Within DD-PBE0 on HSE06 geometries, the complex formed by substitutional Ta on the Zr site and substitutional Cl on the O site (Ta$_{\mathrm{Zr}}$–Cl$_{\mathrm{O}}$) in monoclinic ZrO$_{2}$ (charge -1, spin 1/2, on the O site with 3 Zr at a mean 2.09 Å, about C1 symmetry, nucleus: Cl with 1 Ta at 2.39 Å, 2 Zr at 2.45 to 2.60 Å and 3 O at 2.62 to 2.73 Å, part of the defect, 2.39 Å from the atom with the most spin) (remark: this charge is never the stable one; the sign means little, as η is near 1) is found to have a ³⁵Cl nuclear quadrupole coupling constant e²qQ/h of 12.2 MHz. Within RPBE ΔSCF on r2SCAN+rVV10 geometries, a Cl atom (bonded to 3 Pt of the surface) of the adsorbed product of the step BCl3 → BCl2* + Cl* on clean Pt(111) (0.94 nm⁻² coverage) (remark: its lab check passed, but had no case like this; the program warned about the relaxation's electronic state; the product may have lower forms) is found to have a Cl 2p3/2 binding energy (referenced to the Fermi level, calibrated to one measured line) of 198.55 eV. Within ωB97X-D3(BJ), the protolytic elimination of C$_{2}$H$_{6}$ from Ga(C$_{2}$H$_{5}$)$_{3}$ + PH$_{3}$ to form Ga(C$_{2}$H$_{5}$)$_{2}$(PH$_{2}$) in the gas phase is found to have a length of the newly formed Ga–P bond in the first product of 2.31 Å, a Mayer bond order between the newly bonded Ga and P atoms in the first product of 1.06, a charge on Ga in the first product from Hirshfeld population analysis of 0.44 e, an interatomic distance R(H-C) of the newly created bond in the second product of 1.10 Å and a Mayer bond order of the new H-C bond in the second product of 0.98. Within harmonic transition-state theory on r2SCAN+rVV10//rev-vdW-DF2, the reaction Hf(MeCp)* → Hf(cyclo[C(CH2)CHCHCHCH])* + H* on Hf/N-terminated HfN(100) (remark: the same calculation in rev-vdW-DF2 missed its lab check on barriers; the barrier may be too low, as DFT didn't follow the whole path) is found to have a base-10 logarithm of the forward reaction rate constant in s⁻¹ at 200 °C of 4.3, a base-10 logarithm of the forward reaction rate constant in s⁻¹ at 300 °C of 5.7, a base-10 logarithm of the forward reaction rate constant in s⁻¹ at 400 °C of 6.8 and a log10(k$_{rev}$/s⁻¹) at 300 °C, per site at unit coverages of 0.7. the formation of OOH* and H* from H$_{2}$O$_{2}$* on the Ir(111) slab with EtCp preadsorbed at a surface density of 1.9 nm⁻² (cell cross-section 1.61 nm^2) was studied in harmonic transition-state theory on rev-vdW-DF2 (remark: this method missed its lab check on clean surfaces' barriers), where its base-10 logarithm of the forward reaction rate constant in s⁻¹ at 200 °C equals 10.2, its base-10 logarithm of the forward reaction rate constant in s⁻¹ at 300 °C equals 10.6 and its base-10 logarithm of the forward reaction rate constant in s⁻¹ at 400 °C equals 10.9. The reaction N(surface) + 3 HCl(g) → 3 Cl(surface) + NH3(g) on initially clean ZrN(100) with 4.8 nm⁻² of N replaced, each by 3 Cl (0.84 nm^2 surface supercell) was studied in rev-vdW-DF2//r2SCAN+rVV10 (remark: not checked against measurements; a rebuilt layer, which a real surface needn't reach), where its mean ΔE$_{rxn}$ from zero up to this coverage equals -3.11 eV and its ΔE$_{r}$ averaged over the coverage interval starting at 2.4 nm⁻² and ending at this coverage equals -2.38 eV. initially clean Rh(100) after adsorption of 3.5 Br atoms per nm² (1.15 nm^2 surface supercell) was studied in r2SCAN+rVV10 (remark: its electronic state is in doubt), where its N$_{broken}$ (back bonds, per cell) equals 0. The etch step *Al + *NH2 + HBr(g) → *Al-Br + NH3(g) (HBr turning NH2 into NH3; once the site has reacted with 1 HBr) on AlN(10$\bar{1}$0) surface with one terminal Al-F bond per top-layer Al and one terminal N-H bond per top-layer N (supercell cross-section 0.93 nm²) was studied in HSE06-D3(BJ)//r2SCAN+rVV10 (remark: not checked against measurements; a higher saddle may lie on the way; a lower path may exist; includes a rearrangement after desorption; includes the relief of any strain from the step before; the reference surface relaxed to a lower form; the saddle covers only a later part of the step), where its effective activation energy E$_{a}$,eff (largest rise from any state to any subsequent state, desorption included) equals 3.01 eV.